Calculated properties

| Crystal | Symmetry | System | Functional | Si-induced change in net cell magnetic moment (one atom added) [Bohr magnetons] |
|---|---|---|---|---|
| Na₂SrMnV₂O₈ | P2₁/c | interstitial Si atom | r²SCAN+U | 4 |
| fluorite-type CoSi2 | Fm-3m | interstitial Si | DFT (r2SCAN) | 0.00 |